* hydroxylated monoclinic HfO2(-111) slab with a terminal OH density of 2.3 nm⁻² and a bridging OH density of 2.3 nm⁻², (cyclopentadienyl)tris(dimethylamido)hafnium adsorbed, 1.31 nm² supercell: optB88-vdW//r2SCAN+rVV10 (remark: not checked against measurements) molecular E_ads, negative for exothermic adsorption -1.40 eV
* bare W(110), reaction [C6H5N]H* + Ru(EtCp)2 → [C6H5N]Ru(EtCp)* + EtCpH (Ru(EtCp)2 = bis(ethylcyclopentadienyl)ruthenium) at a full inhibitor layer of aniline (bound by aniline → C6H6N* + ½ H2; 2.7 per nm²), 1.48 nm² cell, gas at 10 Pa: transition-state theory on r2SCAN+rVV10 (remark: not checked against measurements; an upper limit; assumes that the by-product leaves freely; the final products' energy is unknown; with estimated vibrations) log10 of the net rate per site in s⁻¹ at 150 °C, ignoring competing reactions -29.2, log10 of the net rate per site in s⁻¹ at 250 °C, ignoring competing reactions -24.0, log10 of the net rate per site in s⁻¹ at 350 °C, ignoring competing reactions -20.4
* clean TiN (100) facet, reaction Mo(CO)6 → Mo(CO)5* + CO* at a full inhibitor layer of pyridine (bound by pyridine → C5H4N* + ½ H2; 4.5 per nm²), 1.78 nm² supercell: optB88-vdW//r2SCAN+rVV10 (remark: not checked against measurements; from a constrained structure, not a true saddle; the inhibitors move aside, over an unknown barrier) transition-state energy referenced to the reactants at infinite separation 3.83 eV, change in transition-state energy on inhibition, inhibited minus uninhibited, most favourable site on each surface 4.64 eV
* bare Ru(0001) surface, reaction [C3H4F3S]* + HfCl4 → Cl* + [C3H4F3S]HfCl3 at a full inhibitor layer of CF3C2H4SH (bound by CF3C2H4SH → C3H4SF3* + ½ H2; 5.7 per nm²), 1.57 nm² supercell: rev-vdW-DF2//r2SCAN+rVV10 (remark: not checked against measurements) ΔE_rxn (separated reactants → separated products) 0.73 eV
* bare Mo(110) surface, reaction C6H13S* → C6H13* + S* at a full inhibitor layer of hexanethiol (bound by HexSH → C6H13S* + ½ H2; 5.9 per nm²), 1.54 nm² supercell: transition-state theory on rev-vdW-DF2//r2SCAN+rVV10 (remark: r2SCAN+rVV10 missed its lab check on layers' densities and losses; the products may lie far above their lowest places; with estimated vibrations) log kb (base 10, backward reaction, s⁻¹) at 250 °C 7.5
* bare Cu(111), reaction [C2H3O2]* + Ru(chd)(CO)3 → [C2H3O2]Ru(chd)(CO)2* + CO (Ru(chd)(CO)3 = tricarbonyl(1,3-cyclohexadiene)ruthenium) at a full inhibitor layer of acetic acid (bound by AcOH → C2H3O2* + ½ H2; 6.7 per nm²), less one molecule per cell,, 1.48 nm² cell, gas at 10 Pa: transition-state theory on rev-vdW-DF2//r2SCAN+rVV10 (remark: not checked against measurements; an unconfirmed saddle; with estimated vibrations) Arrhenius activation energy of the surface reaction starting from the adsorbed state at 250 °C 2.00 eV, common logarithm of the forward reaction rate coefficient (per second, from the adsorbed state) at 250 °C -6.8, log kb (base 10, backward reaction, s⁻¹) at 250 °C 8.8, base-10 logarithm of the reactive sticking coefficient, 250 °C -20.7
* a-SiO2 slab with 4.1 surface OH per nm², tricarbonyl(trimethylenemethane)ruthenium adsorbed on a full inhibitor layer of octylphosphonic acid (bound by OctPO3H2 + OH* → PC8H18O3* + H2O; 4.1 per nm²), less one molecule per cell,, 1.45 nm² supercell: ωB97M-V//r2SCAN+rVV10 (remark: not checked against measurements; one patch of a glass that a learned potential made; the reference layer relaxed to a lower form; the slab has a lower form) molecular E_ads, negative for exothermic adsorption -0.62 eV
* a-MoO3 with 4.1 OH/nm² (Mo native oxide model), reaction [C4H10O3P]* + Ru(tmm)(CO)3 → [C4H10O3P]Ru(tmm)(CO)2* + CO (Ru(tmm)(CO)3 = tricarbonyl(trimethylenemethane)ruthenium) at a full inhibitor layer of butylphosphonic acid (bound by BuPO3H2 + OH* → PC4H10O3* + H2O; 3.4 per nm²), 1.46 nm² supercell, gas pressure 10 Pa: transition-state theory on rev-vdW-DF2//r2SCAN+rVV10 (remark: not checked against measurements; an unconfirmed saddle; one patch of a glass that a learned potential made; with estimated vibrations) Arrhenius activation energy of the surface reaction starting from the adsorbed state at 250 °C 1.89 eV, common logarithm of the forward reaction rate coefficient (per second, from the adsorbed state) at 250 °C -4.2, log kb (base 10, backward reaction, s⁻¹) at 250 °C 9.1, base-10 logarithm of the reactive sticking coefficient, 250 °C -18.1
* bare NiSi(010), in the setting Pnma, whose b is the shortest axis, reaction Ru(dmbd)(CO)3 → Ru(dmbd)(CO)2* + CO* (Ru(dmbd)(CO)3 = tricarbonyl(2,3-dimethylbutadiene)ruthenium), 1.13 nm² cell: r2SCAN+rVV10 (remark: the slab has a lower form) Bader partial charge on the reacting Ni atom in the transition-state structure -0.34 e, Bader partial charge on the reacting Si atom in the transition-state structure 0.42 e, Bader partial charge on the reacting Ru atom in the transition-state structure 0.58 e, Bader partial charge on the reacting C atom in the transition-state structure 0.77 e